SnGeSe3S [Pm] by r2SCAN+D3(BJ) (remark: doubtful: it includes the strain energy of another functional's geometry) → excess enthalpy over a mechanical mixture of P2/m SnGeSe4 and P2/m SnGeS4 12.56 meV/atom